First-principles data

an isolated slab with 6 metal-atom layers built from bulk ferroelectric Pca21 ZrO2 in the (001) orientation (polar axis c, 1×2 cell, with 2 × (OH⁻ added on the positive face and H⁺ added on the negative face), doped with 1 Al for Zr and 1 interstitial H per 53 Å² cell, dopants in the outermost cation layer at the polarization's negative face) was studied in one-shot HSE06 on r²SCAN+rVV10 orbitals and geometries (remark: not checked against measurements; sensitive to the arrangement of H; the k-mesh can miss a band edge), where its surface ionization energy at the positive end of the polarization equals 7.43 eV, its ionization potential of the negatively polarized surface equals 7.93 eV, its electron affinity of the positive polar surface equals 2.22 eV, its EA (negative polar face) equals 2.72 eV and its calculated energy band gap (counting any surface states) equals 5.2 eV.
Within r²SCAN+rVV10, a slab model of the monoclinic HfO2 (010) surface (P21/c, free-standing, 6 cation layers) (with 1 × (O replaced by NH) on each face per 26 Å² cell) (remark: the same calculation in HSE06 missed its lab check; sensitive to the arrangement of H; the k-mesh can miss a band edge) is found to have a depth of the bulk valence band maximum below the average of the two surface vacuum levels of 7.10 eV.
Within one-shot HSE06 on r²SCAN+rVV10 orbitals and geometries, an unsupported 6-cation-layer Hf0.5Zr0.5O2 (001) slab cleaved from the tetragonal P42/nmc phase (indexed on a 3.6 × 3.6 × 5.2 Å cell, Hf and Zr in alternate planes, with 1 × (O added as a peroxide) on each face per 26 Å² cell) (remark: not checked against measurements; the k-mesh can miss a band edge) is found to have an E_vac − E_VBM averaged over both surfaces of 8.26 eV, an electron affinity averaged over both surfaces of 2.79 eV and a calculated energy band gap (counting any surface states) of 5.5 eV.
Within r²SCAN+rVV10, a free-standing (110) film of 4 cation layers cut from rutile (P42/mnm) TiO2 (2×1 cell, with 1 H2O taken up on each face per 38 Å² cell) (remark: not checked against measurements; sensitive to the arrangement of H; the k-mesh can miss a band edge) is found to have an E_vac − E_VBM averaged over both surfaces of 6.58 eV, an electron affinity averaged over both surfaces of 4.12 eV and a calculated energy band gap (counting any surface states) of 2.5 eV.
Within r²SCAN+rVV10, a free-standing ZrO2 slab (parent phase: antipolar orthorhombic Pbca, orientation: (100), cation layers: 6) (indexed on a 10.1 × 5.3 × 5.1 Å cell, at +3% biaxial strain, bare) (remark: not checked against measurements; it may have no barrier to the lower form; only metastable; the k-mesh can miss a band edge) is found to have an E_vac − E_VBM averaged over both surfaces of 7.43 eV, an electron affinity averaged over both surfaces of 3.65 eV and a calculated energy band gap (counting any surface states) of 3.8 eV.
a freestanding GaN thin film with (10-10) orientation and 6 cation layers derived from the wurtzite structure (P63mc) (bare) was studied in r²SCAN+rVV10 (remark: the same calculation in HSE06 missed its lab check; the k-mesh can miss a band edge), where its depth of the bulk valence band maximum below the average of the two surface vacuum levels equals 6.05 eV.
Within r²SCAN+rVV10, a free-standing (001) film of 6 cation layers cut from θ (C2/m) Al2O3 (indexed on a 11.8 × 2.9 × 5.6 Å cell, 2×1 cell, with 2 HF taken up on each face per 34 Å² cell) (remark: the same calculation in HSE06 missed its lab check; sensitive to the arrangement of H; the k-mesh can miss a band edge) is found to have a depth of the bulk valence band maximum below the average of the two surface vacuum levels of 8.22 eV.
an unsupported orthorhombic SnO2(100) film (α-PbO2 type, Pbcn, 8 cation layers) (indexed on a 4.7 × 5.7 × 5.2 Å cell, bare) was studied in r²SCAN+rVV10 (remark: the same calculation in HSE06 missed its lab check; the k-mesh can miss a band edge), where its depth of the bulk valence band maximum below the average of the two surface vacuum levels equals 8.90 eV.
an unsupported (001) slab of rutile GeO2 (space group P42/mnm) containing 7 cation layers (bare) was studied in r²SCAN+rVV10 (remark: the same calculation in HSE06 missed its lab check; the k-mesh can miss a band edge), where its depth of the bulk valence band maximum below the average of the two surface vacuum levels equals 7.24 eV.
Within one-shot HSE06 on r²SCAN+rVV10 orbitals and geometries, a freestanding ZnO thin film with (11-20) orientation and 14 cation layers derived from the wurtzite structure (P63mc) (bare) (remark: not checked against measurements; the k-mesh can miss a band edge) is found to have an E_vac − E_VBM averaged over both surfaces of 7.29 eV, an electron affinity averaged over both surfaces of 4.61 eV and a calculated energy band gap (counting any surface states) of 2.7 eV.
Within one-shot HSE06 on r²SCAN+rVV10 orbitals and geometries, a substrate-free film of 9 cation planes cut parallel to (110) from a halite-type AlN crystal (Fm-3m) (bare) (remark: not checked against measurements; the k-mesh can miss a band edge) is found to have an E_vac − E_VBM averaged over both surfaces of 5.38 eV, an electron affinity averaged over both surfaces of 2.99 eV and a calculated energy band gap (counting any surface states) of 2.4 eV.
a free-standing (001) film of 6 cation layers cut from polar orthorhombic (Pca21) HfO2 (polar axis c, 1×2 cell, with 2 × (OH⁻ added on the positive face and H⁺ added on the negative face), doped with 1 Ta for Hf and 1 N for O per 52 Å² cell, dopants in the outermost cation layer at the polarization's positive face) was studied in one-shot HSE06 on r²SCAN+rVV10 orbitals and geometries (remark: not checked against measurements; includes a lasting rearrangement of the host; sensitive to the arrangement of H; the k-mesh can miss a band edge), where its surface ionization energy at the positive end of the polarization equals 7.16 eV, its ionization potential of the negatively polarized surface equals 6.64 eV, its electron affinity of the positive polar surface equals 1.80 eV, its EA (negative polar face) equals 1.29 eV and its calculated energy band gap (counting any surface states) equals 5.3 eV.